Simulation summary

| crystal | system | functional | remark | stable charge across the gap of Si [e] |
|---|---|---|---|---|
| O vacancy with added 2 F near the interface of La-doped HfO2/SiO2 on Si(001) | 0.2 Å into amorphous HfO$_{2}$ from interface 2 = first SiO$_{2}$/HfO$_{2}$ boundary | HISS | one site in one model; shallow levels aren't counted | 0.00 |
| N on Si's site with added H near the interface of SiO2 on Si(001) (model 3) | 3.9 Å into the Si from interface 1 | HSE06 | one site in one model; shallow levels aren't counted | 0.00 |